We ran r2SCAN meta-GGA on Ti2Rb2O5 in C2/m and found that its enthalpy of formation is -2.9 eV per atom.
We ran DFT (PBEsol) on Nd2CuAgPb2 in P3m1 and found that its enthalpy of formation is -0.5 eV per atom.
When Ir3Ce in Pm-3m is calculated with DFT (PBE), the enthalpy of formation is -0.5 eV per atom.
We ran r2SCAN meta-GGA on Cu9Rb2S6 in Pm (non-spin-polarized) and found that its enthalpy of formation is -0.5 eV per atom.